DFT results

We ran r2SCAN meta-GGA on interstitial O paired with Si substituting for Cu in copper (Cu) in Fm-3m, #225 (108-site supercell, pair distance 1.65 Å, no shared host neighbors, O coordinated to 3 Cu) and found that its change in the relaxation volume on pairing is 1.1 Å³, its largest displacement of a host atom is 0.26 Å, its Bader charge of Si is 0.96 e, its shortest Si-Cu distance is 2.30 Å, its displacement of Si off the lattice site is 0.39 Å and its Bader charge of O is -1.38 e.